First-principles data

With DFT-HSE06, we obtain for a defect pair of hydrogen in an interstitial position and substitutional carbon (Hᵢ–C_Si) in Si (charge 0, spin 1/2, about C3v symmetry, nucleus: Si with 4 Si at 2.31 to 2.35 Å, 2.31 Å from the atom with the most spin, mean of 3 alike) a Voronoi spin population of the atom of 0.017 electrons, a l = 0 projected spin population in the atom's PAW sphere of -0.002 electrons, a p-projected spin magnetization within the atom's PAW sphere of -0.006 electrons and a N_d↑ − N_d↓ in the atom's PAW sphere of 0.006 electrons.